Ga6TeSe2S3, nanosheet, uniaxial strain of +1.6% parallel to the shortest primitive vector, no Poisson relaxation by DFT (PBEsol) → mean electron mass 0.18 electron masses
AlWCN [P3m1] by DFT (PBEsol) (remark: without LO-TO splitting) → top optical phonon 761 cm⁻¹
Pb2CoWS6 [Fm-3m], at p = 8 GPa by AM05 → net moment 0.09 μB per atom
Al2TeSe [P6_3mc] by r2SCAN+D3(BJ) → elastic constant C13 8.28 GPa, elastic constant C33 30.86 GPa, elastic constant C44 7.42 GPa, Poisson's ratio (Hill average) 0.248
Hf2SiGe [Pmmm] by vdW-DF-cx → volume 17.9 Å³ per atom
PtCu3 [Pm-3m] by DFT (PBEsol) → density of states within about 0.2 eV of the Fermi level 0.478 states/eV per atom
CrAlO2Cl2 [Pmm2], uniaxial [010] strain of +3% by hybrid DFT (HSE06) → calculated band gap 3.71 eV
GeSi2O6 [C2], uniaxial [001] strain of +0.8% by DFT (PBEsol) → energy relative to the unstrained cell 0.186 meV/atom, uniaxial stress, positive in tension 0.742 GPa
ZnGaS2Cl [P2/m] by DFT (PBE) → volume 21.2 Å³ per atom
NaLiNb2O6 [R3] by WC → volume 11.4 Å³ per atom
K2IBr [P4/mmm] by RPBE (remark: doubtful) → hole mass (harmonic mean over directions) 0.952 m_e
FeCoB2 [P2_1/m], -1% (100) biaxial strain by DFT (PBEsol) → density of states within about 0.2 eV of the Fermi level 0.653 states/eV per atom, spin polarisation near the Fermi level -68.26 %, largest spin moment on one atom 0.971 μB, energy relative to the unstrained cell 2.410 meV/atom, mean in-plane stress, positive in tension -5.178 GPa